DFT results

Calculations on an inhibitor layer of (diethylamino)trimethylsilane (bound by SiMe3(NEt2) + H* → SiC3H9* + C4H11N) on a-Al2O3 slab with 7.2 surface OH per nm² (1.11 nm² cell) with ωB97M-V//r²SCAN+rVV10 (remark: r2SCAN+rVV10 missed its lab check on layers' densities and losses; one patch of a glass that a learned potential made; the slab has a lower form; this layer may not form) yield a reaction energy per added molecule (from 0 to 0.9 per nm²) of -1.15 eV, a reaction energy per added molecule (from 0.9 to 1.8 per nm²) of -1.20 eV, a reaction energy per added molecule (from 1.8 to 2.7 per nm²) of -1.09 eV and a reaction energy per added molecule (from 2.7 to 3.6 per nm²) of -0.46 eV. Calculations on an inhibitor layer of pyridine (bound by pyridine → pyridine*) on amorphous SiO2 with 4.1 OH per nm² (1.45 nm² cell) with HSE06-D3(BJ)//r²SCAN+rVV10 (remark: r2SCAN+rVV10 missed its lab check on layers' densities and losses; one patch of a glass that a learned potential made; the slab has a lower form; this layer may not form) yield a reaction energy per added molecule (from 0 to 0.7 per nm²) of -1.28 eV and a reaction energy per added molecule (from 0.7 to 1.4 per nm²) of -0.94 eV. Calculations on an inhibitor layer of isopropanol (bound by iPrOH → C3H7O* + ½ H2) on bare Ru(0001) (1.57 nm² cell) with RPBE//r²SCAN+rVV10 (remark: r2SCAN+rVV10 missed its lab check on layers' densities and losses) yield a reaction energy per added molecule (from 0 to 0.6 per nm²) of -0.09 eV, a reaction energy per added molecule (from 0.6 to 1.3 per nm²) of 0.02 eV, a reaction energy per added molecule (from 1.3 to 1.9 per nm²) of 0.11 eV, a reaction energy per added molecule (from 1.9 to 2.5 per nm²) of 0.17 eV, a reaction energy per added molecule (from 2.5 to 3.2 per nm²) of 0.43 eV and a reaction energy per added molecule (from 3.2 to 3.8 per nm²) of 0.92 eV. Calculations on an ordered monolayer of the thiol C6H6S (R-SH → RS* + ½ H2, R = phenyl) on bare Cu(100) with BEEF-vdW on rev-vdW-DF2 geometries (remark: not checked against measurements; without the metal adatoms that real thiolates bind; a small difference, which magnifies errors) yield a reaction energy per added molecule (on going from 3.94 to 4.51 per nm², negative if favourable) of -0.6 eV and a reaction energy per added molecule (on going from 4.51 to 5.26 per nm², negative if favourable) of 0.1 eV. Calculations on an ordered monolayer of the sulfonic acid C8H18O3S (R-SO3H → RSO3* + H*, R = octyl, H* on a surface anion) on pristine (-111) facet of monoclinic-phase HfO2 with BEEF-vdW on rev-vdW-DF2 geometries (remark: not checked against measurements; a small difference, which magnifies errors) yield a reaction energy per added molecule (on going from 2.29 to 4.58 per nm², negative if favourable) of -1.2 eV. Calculations on an inhibitor layer of butyltrihydroxysilane (bound by Si(nBu)(OH)3 → SiC4H11O3* + ½ H2) on clean W(110) (1.48 nm² cell) with rev-vdW-DF2//r²SCAN+rVV10 (remark: r2SCAN+rVV10 missed its lab check on layers' densities and losses) yield a reaction energy per added molecule (from 0 to 0.7 per nm²) of -2.29 eV, a reaction energy per added molecule (from 0.7 to 1.3 per nm²) of -2.48 eV, a reaction energy per added molecule (from 1.3 to 2 per nm²) of -2.46 eV, a reaction energy per added molecule (from 2 to 2.7 per nm²) of -2.44 eV, a reaction energy per added molecule (from 2.7 to 3.4 per nm²) of -2.76 eV and a reaction energy per added molecule (from 3.4 to 4 per nm²) of -2.96 eV. With optB88-vdW on rev-vdW-DF2 geometries, we obtain for an ordered monolayer of the thiol C8H18S (R-SH → RS* + H*, R = octyl, H* on a surface anion) on bare rutile TiO2(110) (remark: not checked against measurements; sensitive to the slab's thickness; a small difference, which magnifies errors; at one density or more, protons moved, so the layer isn't quite the equation's product) a reaction energy per added molecule (on going from 2.61 to 3.49 per nm², negative if favourable) of -1.8 eV. Calculations on an inhibitor layer of pyrrole (bound by pyrrole → C4H4N* + ½ H2) on clean Mo(110) (1.54 nm² cell) with rev-vdW-DF2//r²SCAN+rVV10 (remark: r2SCAN+rVV10 missed its lab check on layers' densities and losses) yield a reaction energy per added molecule (from 0 to 0.7 per nm²) of -1.95 eV, a reaction energy per added molecule (from 0.7 to 1.3 per nm²) of -2.00 eV, a reaction energy per added molecule (from 1.3 to 2 per nm²) of -2.05 eV, a reaction energy per added molecule (from 2 to 2.6 per nm²) of -1.91 eV, a reaction energy per added molecule (from 2.6 to 3.3 per nm²) of -1.24 eV and a reaction energy per added molecule (from 3.3 to 3.9 per nm²) of -0.46 eV. Calculations on an inhibitor layer of thiophene (bound by thiophene → C4H3S* + ½ H2) on clean TiN(100) surface (1.78 nm² cell) with optB88-vdW//r²SCAN+rVV10 (remark: r2SCAN+rVV10 missed its lab check on layers' densities and losses; its electronic state is in doubt; this layer may not form) yield a reaction energy per added molecule (from 0 to 0.6 per nm²) of -0.39 eV, a reaction energy per added molecule (from 0.6 to 1.1 per nm²) of -0.46 eV, a reaction energy per added molecule (from 1.1 to 1.7 per nm²) of -0.46 eV, a reaction energy per added molecule (from 1.7 to 2.2 per nm²) of -0.46 eV, a reaction energy per added molecule (from 2.2 to 2.8 per nm²) of -0.55 eV and a reaction energy per added molecule (from 2.8 to 3.4 per nm²) of -0.51 eV. With BEEF-vdW on rev-vdW-DF2 geometries, we obtain for an ordered monolayer of the alcohol C10H5F17O (R-OH → RO* + H*, R = 1H,1H,2H,2H-perfluorodecyl, H* on a surface anion) on pristine Cu2O(111) (remark: not checked against measurements; a non-stoichiometric surface may be more stable; a small difference, which magnifies errors; at one density or more, protons moved, so the layer isn't quite the equation's product; at one density or more, includes a rearrangement of the surface; at one density or more, the reference surface relaxed to a lower form) a reaction energy per added molecule (on going from 1.61 to 2.15 per nm², negative if favourable) of -1.7 eV. Calculations on an ordered monolayer of the alkyne C10H18 (R-C≡CH → RCC* + ½ H2, R = octyl) on clean Co(0001) with BEEF-vdW on rev-vdW-DF2 geometries (remark: not checked against measurements; a small difference, which magnifies errors) yield a reaction energy per added molecule (on going from 3.81 to 4.76 per nm², negative if favourable) of -1.6 eV and a reaction energy per added molecule (on going from 4.76 to 5.44 per nm², negative if favourable) of -0.8 eV. Calculations on an inhibitor layer of (dimethylamino)trimethylsilane (bound by SiMe3(NMe2) + H* → SiC3H9* + C2H7N) on H-terminated Ge(100)-(2×1), one H per surface dimer atom (1.28 nm² cell) with optB88-vdW//r²SCAN+rVV10 (remark: r2SCAN+rVV10 missed its lab check on layers' densities and losses; the full layer is unfavourable at 200 °C and 100 Pa; this layer may not form) yield a reaction energy per added molecule (from 2.3 to 3.1 per nm²) of 0.26 eV and a reaction energy per added molecule (from 3.1 to 3.9 per nm²) of 2.39 eV. With r²SCAN+rVV10, we obtain for an inhibitor layer of hexafluoroacetylacetone (enol) (bound by Hhfac + NH2* → C5HO2F6* + NH3) on amorphous Si3N4 with 4.3 NH2 and 4.3 NH per nm² (1.16 nm² cell) (remark: this method missed its lab check on layers' densities and losses; one patch of a glass that a learned potential made; the slab has a lower form) a reaction energy per added molecule (from 0 to 0.9 per nm²) of -0.68 eV, a reaction energy per added molecule (from 0.9 to 1.7 per nm²) of -0.71 eV and a reaction energy per added molecule (from 1.7 to 2.6 per nm²) of 0.02 eV. With optB88-vdW on rev-vdW-DF2 geometries, we obtain for an ordered monolayer of the thiol C4H10S (R-SH → RS* + ½ H2, R = butyl) on clean Ag(111) (remark: not checked against measurements; without the metal adatoms that real thiolates bind; a small difference, which magnifies errors) a reaction energy per added molecule (on going from 3.97 to 4.63 per nm², negative if favourable) of -1.1 eV and a reaction energy per added molecule (on going from 4.63 to 5.56 per nm², negative if favourable) of -0.8 eV.